We ran r2SCAN on interstitial Cl in zinc-blende GaAs in F-43m (charge +1) and found that its distance from Cl to As (the nearest As) is 2.23 Å, its distance from Cl to Ga (the nearest Ga) is 2.31 Å, its distance from Cl to As (the 2nd nearest As) is 2.90 Å and its distance from Cl to Ga (the 2nd to 3rd nearest Ga) is 3.12 Å.